Computed values

formula & symmetry & theory & quadrupole coupling size (Ga) [MHz] & highest NQR line (Ga) [MHz] & field gradient Vzz (Sn) [×10²¹ V/m²] & field gradient's asymmetry (Sn) \\
\hline
Ba$_{2}$Pt$_{6}$GaSn & C2/m, #12 & r2SCAN meta-GGA & 45.1 & 22.6 & -18.2 & 0.04 \\